Computed values

formula  space group  case  theory  strain perpendicular to the (001) plane [%]
GeSc<sub>2</sub>Se<sub>2</sub>Te<sub>2</sub>  #119  (001)-plane biaxial strain: -1.6%  DFT-r2SCAN  0.371
YNbO<sub>4</sub>  #4  (001)-plane biaxial strain: -3%  DFT-r2SCAN  2.688
L10 PtZn  P4/mmm  +0.5% biaxial strain in the (001) plane  DFT-PBE  -0.759
ordered AlP<sub>0.5</sub>As<sub>0.5</sub>  #115  (001)-plane biaxial strain: -2.4%  DFT-PBE  2.242
ordered Mg<sub>0.75</sub>Cd<sub>0.125</sub>Zn<sub>0.125</sub>O  #123  (001)-plane biaxial strain: +1.5%  DFT-PBE  -1.177
NaBiS<sub>2</sub>  #141  (001)-plane biaxial strain: +1%  DFT-PBEsol  -0.399
WPt<sub>3</sub>  #139  (001)-plane biaxial strain: -2.25%  DFT-PBE  2.629
EuNi<sub>2</sub>As<sub>2</sub>  #139  (001)-plane biaxial strain: -1.6%  DFT-PBE  1.903
AlPO<sub>4</sub>  #82  (001)-plane biaxial strain: +1%  DFT-r2SCAN  -0.430
Na2CaOF2  P4/mmm  +1% biaxial strain in the (001) plane  DFT-PBEsol  -0.336
Co<sub>3</sub>NiSi<sub>8</sub>  #139  (001)-plane biaxial strain: +0.75%  DFT-PBEsol  -0.885
GaAl2As3  I-4m2  +2% biaxial strain in the (001) plane  DFT-PBE  -1.869